| compound | symmetry | system | theory | remark | surface energy γ [J m-2] |
|---|---|---|---|---|---|
| tetragonal Rb2SrSnTe4 | #121 | (100) surface, 13.0 Å thick film | LDA | doubtful: it includes the strain energy of another functional's geometry | 0.25 |
| HfAuIn | I4/mmm | (110) surface, 7.2 Å film | HSE06 | doubtful: it includes the strain energy of another functional's geometry | 1.22 |